DFT results

When wurtzite-phase Al0.67Sc0.33N in which 2.08% of the anions are replaced by carbon and 2.08% by oxygen (relaxed lattice parameters and positions (zero stress), one Al32Sc16CN46O SQS, no configurational averaging) is calculated with LDA (remark: not checked against measurements), the lattice constant a is 3.252 Å and the lattice constant c is 4.903 Å.
When oxygen vacancy in amorphous In–Zn–O (In:Zn = 5:1) (174-atom cell, configuration 6, Fermi energy at the conduction band edge, ½O2 reference) is calculated with HSE (remark: a learned potential made the glass; not checked against measurements), the formation energy at the most stable site (charge +2) is 1.26 eV and the formation energy at the most stable site (charge 0) is 2.80 eV.
When an In atom (bonded to 5 O; 3.90 Å from the defect) at an O vacancy (charge 0; the missing O was bonded to 3 In and 1 Zn; nearest metals In at 1.2 Å, Zn at 2.1 Å, In at 2.3 Å, In at 3.1 Å and In at 3.2 Å) in amorphous In-Zn-O with In:Zn = 1:2 is calculated with r²SCAN (remark: such values missed their lab check, which had only other elements; a learned potential made the glass; the structure isn't a minimum in HSE06), the quadrupole coupling C_Q of ¹¹⁵In is -150 MHz and the field-gradient asymmetry η is 0.76.
We ran one-shot HSE06 on r2SCAN+rVV10 orbitals and geometries on a free-standing (112) film of 12 cation layers cut from tetragonal (P42/nmc) ZrO2 (indexed on a 3.6 × 3.6 × 5.2 Å cell, bare) (remark: this method missed its lab check; the k-mesh can miss a band edge) and found that its ionisation energy (from the bulk band edge, mean of both faces) is 7.80 eV.
When the decomposition of surface-bound NH2 to surface-bound NH and hydrogen adatom on W(110) is calculated with optB88-vdW//rev-vdW-DF2 (remark: the same calculation in rev-vdW-DF2 missed its lab check), the activation barrier from the adsorbed reactant is 0.66 eV.
When gaseous FeI2(CO)4 (name: tetracarbonyldiiodoiron) is calculated with ωB97X-D3(BJ), the zero-point energy is 0.993 eV.
We ran r²SCAN on an In atom (bonded to 5 O; to 6 O without the defect; 2.26 Å from the defect) at an O vacancy holding one H (charge -1; as H on metal; the missing O was bonded to 2 In and 1 Ga; nearest metals In at 2.0 Å, In at 2.3 Å, Ga at 2.4 Å, Ga at 3.0 Å and Zn at 3.5 Å) in a-In–Ga–Zn–O with cation ratio In:Ga:Zn = 3:1:2 (remark: such values missed their lab check, which had only other elements; a learned potential made the glass; metals trap two of the electrons, and in HSE06 such forms are almost never as stable as charge +1) and found that its quadrupole coupling C_Q of ¹¹⁵In is 319 MHz and its field-gradient asymmetry η is 0.26.
When the reaction Rh(acac)(CO)2* → Rh(CO)2* + acac* on Rh(111) precovered with 5.1 H per nm² (1.57 nm² cell, acac: acetylacetonate) is calculated with RPBE//rev-vdW-DF2 (remark: DFT didn't follow the whole path), the activation barrier from the adsorbed reactant is 1.10 eV, the energy of the transition state relative to the gas-phase reactant is 0.43 eV and the energy of the transition state less that on the clean surface, both relative to the gas is 0.20 eV.
When the etch step (*O)2(*S)SiF + HCl(g) → (*O)2SiClF + *SH (HCl breaking the Si-S back bond; S in place of one of the site's O neighbours) on hydroxylated α-cristobalite SiO2(101) (4.9 OH/nm², single silanols) (cell area 1.63 nm²) is calculated with transition-state theory on rev-vdW-DF2//r2SCAN+rVV10 (remark: r2SCAN+rVV10 missed its lab check on barriers), the log10 of the rate of crossing the barrier in s⁻¹ (from the gas at 1 Torr, per free site, 25 °C) is -13.3, the log10 of the rate of crossing the barrier in s⁻¹ (from the gas at 1 Torr, per free site, 250 °C) is -6.5, the log10 of the rate of crossing the barrier in s⁻¹ (from the gas at 1 Torr, per free site, 600 °C) is -2.7, the log10 of the rate constant of crossing the barrier in s⁻¹ (from the adsorbed state, 25 °C) is -8.4, the log10 of the rate constant of crossing the barrier in s⁻¹ (from the adsorbed state, 250 °C) is 0.2 and the log10 of the rate constant of crossing the barrier in s⁻¹ (from the adsorbed state, 600 °C) is 4.8.
When a Zn atom (bonded to 4 O; 3.71 Å from the defect) at interstitial H (charge -1; as a hydroxyl; nearest metals Ga at 2.3 Å, Ga at 2.5 Å, Ga at 2.6 Å, Zn at 3.1 Å and Zn at 3.1 Å) in amorphous Ga-Zn-O with Ga:Zn = 1:2 is calculated with r²SCAN (remark: such values missed their lab check; a learned potential made the glass; metals trap two of the electrons, and in HSE06 such forms are almost never as stable as charge +1), the quadrupole coupling C_Q of ⁶⁷Zn is 15.6 MHz and the field-gradient asymmetry η is 0.23.
We ran dielectric-dependent range-separated hybrid r2SCAN on a vacancy of Se beside a vacancy of Se across the layer in free-standing monolayer 1T-ZrSe2 (remark: a shallow level, mostly set by the cell's size; depends on the cell's size; the same atoms are lower as another defect; such values missed their lab check) and found that its transition level above valence band (+1/0) is 1.31 eV, its transition level below conduction band (+1/0) is 0.51 eV and its transition level relative to the vacuum level (+1/0) is -5.18 eV.
We ran LAK on r2SCAN geometries on an O atom (bonded to 1 In and 3 Zn; to 4 Zn without the defect; 3.87 Å from the defect) at interstitial H (charge -1; as a hydroxyl; nearest metals In at 2.3 Å, Zn at 2.4 Å, Zn at 2.5 Å, Zn at 2.5 Å and Zn at 2.6 Å) in amorphous In-Zn-O with In:Zn = 1:5 (remark: such values missed their lab check; a learned potential made the glass; metals trap two of the electrons, and in HSE06 such forms are almost never as stable as charge +1) and found that its quadrupole coupling C_Q of ¹⁷O is -1.75 MHz.
When an In atom (with a share of the trapped electrons; neighbours O at 2.04, 2.18, 2.23, 2.34 and 2.59 Å; nearest metal Zn at 2.65 Å; 2.31 Å from the defect) at an O vacancy (charge 0; the missing O was bonded to 1 In, 1 Ga and 2 Zn; nearest metals Zn at 1.4 Å, Zn at 1.7 Å, In at 2.3 Å, Ga at 2.7 Å and Ga at 3.1 Å) in amorphous InGaZnO4 (cooled at 3 K/ps) is calculated with LAK ΔSCF on r2SCAN geometries (remark: not checked against measurements; a learned potential made the glass; includes a lasting rearrangement of the glass), the core-level In 3d binding-energy shift (relative to its element's mean in the defect-free film) is -0.60 eV.
We ran GGA-PBEsol on Pt2Al intermetallic (Pmma, #51) (relaxed using the r2SCAN functional, b the shortest axis and a the longest) and found that its ballistic conductance per area (across the (001) plane) is 0.107 ×10¹⁵ S/m², its ballistic conductance per area (across the (100) plane) is 0.136 ×10¹⁵ S/m², its ballistic conductance per area (across the (010) plane) is 0.154 ×10¹⁵ S/m², its ballistic conductance per area (across the (110) plane) is 0.156 ×10¹⁵ S/m², its ballistic conductance per area (across the (101) plane) is 0.113 ×10¹⁵ S/m² and its ballistic conductance per area (across the (011) plane) is 0.147 ×10¹⁵ S/m².
We ran RPBE//r2SCAN+rVV10 on the reaction SiH3CH3(g) → SiH2CH3* + H* (dissociative adsorption) at the two atoms of one dimer (bare Ge and bare Ge) on H/Si(001)-(2×1), H-covered everywhere but the reaction site (2.36 nm² supercell) (remark: r2SCAN+rVV10 missed its lab check on barriers) and found that its activation barrier (from the adsorbed state) is 0.66 eV, its transition-state energy (relative to the separated reactants) is 0.70 eV, its reverse barrier is 1.74 eV and its overall barrier (largest rise from any state to a later one) is 0.70 eV.
When the initial uptake of tricarbonyl(trimethylenemethane)ruthenium after the inhibitor butylphosphonic acid (100 Pa; a layer with a one-molecule gap in each cell wherever it stays) on bare Ru(0001) versus AlN(0001), with NH2 on three in four of the top Al atoms and NH3 on the rest (precursor at 10 Pa) is calculated with transition-state theory on optB88-vdW//r2SCAN+rVV10 (no better than guessing on published processes) (remark: r2SCAN+rVV10 missed its lab check on sticking probabilities; first steps on ideal surfaces, not a film's selectivity; this approach missed its lab check on selectivity; uptake on AlN may be too low; uptake on Ru(0001) is rough), the log10 of the uptake rate on Ru(0001) over that on AlN (150 °C) is -8.4 and the log10 of the uptake rate on Ru(0001) over that on AlN (250 °C) is -7.1.
We ran PBEsol ΔSCF on r2SCAN geometries on an O atom (bonded to 3 Hf at 2.04 to 2.13 Å; 2.6 Å from the defect's centre; 4.3 Å into the monoclinic HfO2(010) from the electrode's outer plane) at F on O's site (2.1 Å into the monoclinic HfO2(010) from the electrode's outer plane) in a stack of TiN(001)–monoclinic HfO2(010)–TiN(001) sandwich structure (remark: atoms' shifts narrowly missed their lab check; one small model of the interface; the stack has a lower, rebuilt form; includes a wider rearrangement of the stack; atoms move off their sites; the shift's zero is unsure by a few tenths of an eV) and found that its core-level O 1s binding-energy shift (relative to the mean line 3 to 5.5 Å from the metal in the monoclinic HfO2(010) without the defect) is 0.18 eV, its initial-state part of the O 1s shift (relative to the mean line 3 to 5.5 Å from the metal in the monoclinic HfO2(010) without the defect) is 0.12 eV and its final-state (screening) part of the O 1s shift (relative to the mean line 3 to 5.5 Å from the metal in the monoclinic HfO2(010) without the defect) is 0.06 eV.
We ran ωB97M-V//ωB97X-D3(BJ) on gaseous Ir(hfac)(cod)⁻ (anion of: (1,5-cyclooctadiene)(hexafluoroacetylacetonato)iridium) and found that its ground-state spin multiplicity is 2.
We ran ωB97M-V//ωB97X-D3(BJ) on the gas-phase dissociative electron attachment e⁻ + CF3OH → CF3 + OH⁻ (parent molecule: trifluoromethanol) (remark: not checked against measurements) and found that its thermochemical threshold energy at 0 K is 3.20 eV.
We ran ωB97M-V/SMD//B3LYP-D4 with no outer waters on [VCl2(OH)(H2O)3] in water (triplet state, octahedral geometry) and found that its HOMO energy is -9.249 eV, its LUMO energy (may be a diffuse state) is 0.059 eV, its continuum solvation energy is -135.7 kJ/mol and its dipole moment is 8.50 D.
We ran RPBE//rev-vdW-DF2 on the decomposition of surface-bound MoOCl3 to surface-bound MoCl3 and oxygen adatom on Mo(110) (remark: this method puts whole depositions too far uphill) and found that its reaction energy (each species adsorbed separately) is -0.21 eV.
When Li on Si's site in 4H-SiC (P63mc) (4H polytype, quasi-cubic (k) Si site, charge -3, no free-carrier scattering, 1e20 defects/cm³, averaged over directions) is calculated with PBEsol (partly with r2SCAN force constants) + T-matrix and Boltzmann transport (remark: the same calculation in r2SCAN missed its lab check on dopants that give free carriers), the lattice thermal conductivity at 300 K (with only the defect's mass change) is 354 W/(m K).
When the decomposition of SiH3SiH2SiH2* to SiH2SiH2* + SiH3* on the Si-terminated (10-11) facet of hexagonal-phase MoSi2 is calculated with optB88-vdW//rev-vdW-DF2 (remark: the same calculation in rev-vdW-DF2 missed its lab check; a bond is so stretched that an adsorbate may be little more than its pieces; only an estimate, as no saddle converged; further bonds break past the saddle), the activation barrier from the adsorbed reactant is 0.82 eV.
When LaNiOP (P4/nmm, #129) (r2SCAN-optimized geometry) is calculated with HSE, the product ρλ of resistivity and mean free path (constant mean free path, along a) is 12.1 ×10⁻¹⁶ Ω m², the product ρλ of resistivity and mean free path (constant mean free path, along c) is 1430 ×10⁻¹⁶ Ω m² and the product ρλ of resistivity and mean free path (constant mean free path, from the conductivity's mean over directions) is 18.1 ×10⁻¹⁶ Ω m².